When WMo2NbSe8 in P3m1 is calculated with HSE06+D3(BJ), the calculated band gap is 0.00 eV.
When Ga3Se2S in P3m1 is calculated with rev-vdW-DF2, the calculated band gap is 0.76 eV.
When Ba3Ag2Sb4 in C2/m (+3% shear strain between [001] and [010]) is calculated with DFT-HSE06, the calculated band gap is 0.00 eV.
We ran DFT-PBEsol on Ta4ReSe10 in Cm and found that its calculated band gap is 0.00 eV.
When Bi2SbS2 in C2/m (+4.5% biaxial (001) strain at constant perpendicular cell length) is calculated with DFT-HSE06, the calculated band gap is 0.82 eV.
We ran DFT-PBEsol on Fe2PtAu3Ir2 in Pmmm (+1.6% biaxial (010) strain at constant perpendicular cell length) and found that its calculated band gap is 0.00 eV.
When HfTi2SnS8 in P3m1 (at 1 GPa) is calculated with B3PW91, the calculated band gap is 1.52 eV.
When Pd5Co2SiGe3 in P3m1 is calculated with v2-sregTM, the calculated band gap is 0.00 eV.